Simulation summary

hybrid DFT (HSE06) run on beta-gallium sesquioxide [C2/m, monoclinic], Os_Ga center, charge +2, spin 3/2, on the Ga site with 6 O at a mean 2.00 Å, about Cs symmetry, nucleus: O with 2 Ga at 1.90 to 2.06 Å and 1 Os at 1.92 Å, 1.92 Å from the atom with the most spin, mean of 2 alike finished: spin-up minus spin-down p occupation in the atom's PAW sphere = 0.122 electrons
DFT (r2SCAN) run on amorphous 1:4:1 indium-gallium-zinc oxide, In atom (bonded to 6 O at 2.07 to 2.33 Å), quenched structure 7, no defects (remark: such values missed their lab check, which had only other elements; a learned potential made the glass) finished: ¹¹⁵In C_Q = 108 MHz, quadrupole asymmetry parameter η = 0.31
PBEsol on HSE06 geometries run on zircon (ZrSiO4), (H_i + H_i) complex, charge -1, spin 1/2, about C1 symmetry, nucleus: O with 1 Si at 1.61 Å and 2 Zr at 2.18 to 2.27 Å, 2.27 Å from the atom with the most spin (remark: this charge is never the stable one) finished: isotropic ¹⁷O HFCC = 3.07 MHz, A_dip(¹⁷O) (A∥ = A_iso + 2A_dip) = -1.51 MHz, e²qQ/h for ¹⁷O = 2.94 MHz, Voronoi atomic spin population ρ = 0.018 electrons
HSE06+D3(BJ) run on molybdenum vacancy near the interface of amorphous HfO2 on monolayer MoS2, 3.0 Å inside the 1L-MoS2 from interface 1, site with 6 bonds to S (remark: one site in one model; the carrier is trapped on other atoms nearby; this method missed its lab check) finished: isotropic Mo-95 hyperfine coupling constant of the atom with the largest spin density, charge state -3 = 28.5 MHz